Simulation summary

With r2SCAN, we obtain for the (001) surface of CrIr2 (space group Cmcm) (6.4 Å film) an average nearest-neighbor distance of 2.562 Å, a film thickness measured between the outermost atomic centers of 4.268 Å and a shortest interatomic distance of 2.511 Å.
With HSE06, we obtain for potassium nitrite (space group #14) a calculated energy gap of 4.62 eV.
With r2SCAN, we obtain for neutral Va_Mn in Cu2MnGaSe4 (space group #121) (32 atoms/cell) a N(E) within ~0.4 eV of EF of 0.483 states/eV per atom, an electron spin polarization in an energy window around EF of 35.77 %, a M_tot per cell of 9.928 Bohr magnetons and a maximum local spin moment of 4.131 Bohr magnetons.
With r2SCAN, we obtain for neutral Va_Zn in Mg4LaZn (space group #51) (24 atoms/cell) a mean outward relaxation of the nearest neighbours around the defect of -0.043 Å and a greatest distance moved by any host atom of 0.415 Å.
Calculations on the (100) surface of Ga6PAs5 (space group C2) (17.9 Å film) with HSE06 yield an average nearest-neighbor distance of 2.415 Å, a film thickness measured between the outermost atomic centers of 16.43 Å and a shortest interatomic distance of 2.342 Å.
With PBEsol, we obtain for the (10-11) facet of Co3Al4 (space group #166) (d_slab = 6.8 Å) a magnetic moment per atom of 0.13 μB/atom.
Calculations on Ta2PdAl3 (space group #194) with PBEsol yield a bulk modulus B0 of 179 GPa.
Calculations on As_S (site 3 of 4) in PbCd7S8 (space group #38) (3.12% As doping) with PBEsol yield a M_tot per cell of 0.998 Bohr magnetons and a maximum local spin moment of 0.183 Bohr magnetons.
With r2SCAN, we obtain for Zr substituting for Ca in Ca2Pd3AuAl4 (space group P-4m2) (1 in 8) an energy of substitution of 0.67 eV.
With r²SCAN+SOC, we obtain for neutral Ca_Pt in Ca2Pt3Cu (space group #166) (24 atoms/cell) a N(E) within ~0.4 eV of EF of 0.417 states/eV per atom.
With vdW-DF-cx, we obtain for the (11-20) surface of InGaP2 (space group P3m1) (8.0 Å film) (remark: doubtful: it includes the strain energy of another functional's geometry) a surface formation energy of 0.73 J m⁻².
Calculations on MnPt4Co4 (space group I4/mmm) with PBEsol yield a magnetic moment per atom of 1.27 μB/atom.
Calculations on MgZn3Se3Te (space group #38) with r2SCAN yield a unit-cell parameter a of 4.134 Å, a length of lattice vector b of 8.279 Å and a cell length c of 11.70 Å.
With HSEsol, we obtain for a neutral Si vacancy in Ge3Si2C3 (space group Fmm2) (64-atom cell) a calculated width of the largest electronic gap close to EF of 0.558 eV and a calculated gap between the highest occupied and lowest unoccupied levels of 0.558 eV.
Calculations on Zr2TiSnO8 (space group C222) with PBEsol yield a cell volume per atom of 13.4 Å³ per atom.
Calculations on the (100) facet of Mg5In (space group #38) (d_slab = 9.7 Å) with HSE03 (remark: doubtful: it includes the strain energy of another functional's geometry) yield a surface formation energy of 0.69 J m⁻².
With AM05, we obtain for Ni2CuAl4 (space group Cm) a N(E) within ~0.4 eV of EF of 0.420 states/eV per atom.
With HSE06, we obtain for the (010) facet of CsLiCd3O4 (space group #8) (d_slab = 7.5 Å) an electron affinity χ of 2.91 eV.
With r²SCAN+SOC, we obtain for CuZnAs (space group #186) (remark: doubtful: it includes the strain energy of another functional's geometry) an E_f of -0.11 eV/atom.
With optPBE-vdW, we obtain for Nb substituting for Zr (next to 1 Al, 12 Ni and 3 Zr) in Zr3Ni8Al (space group Cm) (1 in 9) a N(E) within ~0.4 eV of EF of 0.853 states/eV per atom.
Calculations on a sheet of TlNbOBr4 (space group C2) (1 layer) with HSEsol yield a calculated energy gap of 1.92 eV.
Calculations on the (010) facet of AgGe2As3 (space group #9) (d_slab = 18.3 Å) with HSE06 yield a calculated energy gap of 0.19 eV.
With r2SCAN, we obtain for the (110) facet of Y8C4Bi (space group #12) (d_slab = 6.9 Å) a surface formation energy of 1.20 J m⁻².
With PET-OMat-S (machine-learned potential), we obtain for Co2Pt2Cu3 (space group #160) an isotropic shear modulus μ (Hill approximation) of 74.32 GPa, a VRH Young's modulus of 196.2 GPa, a c11 of 323.4 GPa, a c12 of 132.0 GPa, a c13 of 110.0 GPa and a c33 of 288.6 GPa.
With PBEsol, we obtain for LaYAl2 (space group #139) a N(E) within ~0.4 eV of EF of 0.443 states/eV per atom.
Calculations on S substituting for N (next to 1 Hf, 3 Nb and 2 Zr) in HfZrNb2N4 (space group P-1) (1 in 16) with r2SCAN (remark: doubtful) yield an energy of substitution of 2.08 eV.
With HSE06, we obtain for Al_Co in C15 TaCo2 (space group #227) (1 in every 16 substituted) (remark: doubtful: the cells may be in different spin or electronic states, so their differences needn't come from the stated change) an energy of substitution of -1.66 eV.
With r2SCAN, we obtain for Br_Se in MgCd5SeTe5 (space group #6) (1 in every 4 substituted) a unit-cell parameter a of 7.938 Å, a length of lattice vector b of 4.619 Å, a cell length c of 11.24 Å, an average nearest-neighbor distance at the 4-coordinate dopant site of 2.967 Å and a ΔV_atom/V_atom of 1.494 %.
With LDA, we obtain for Li substituting for Sn in IrSn2 (space group Fm-3m) (1 in 16) a N(E) within ~0.4 eV of EF of 0.503 states/eV per atom.
With HSE06, we obtain for the (110) facet of VSnS4 (space group #74) (d_slab = 7.4 Å) (remark: doubtful: it includes the strain energy of another functional's geometry) a surface formation energy of 0.25 J m⁻².
With SCAN+rVV10, we obtain for Sr10TeSSe8 (space group #65) (remark: doubtful: it includes the strain energy of another functional's geometry) an enthalpy of mixing ΔH_mix from the I4/mmm end members Sr5SSe4 and Sr5TeSe4 of 4.845 meV atom⁻¹.
With rVV10, we obtain for a neutral Se interstitial in SnSSe (space group P63mc) (24-atom cell) a calculated gap between the highest occupied and lowest unoccupied levels of 0.000 eV.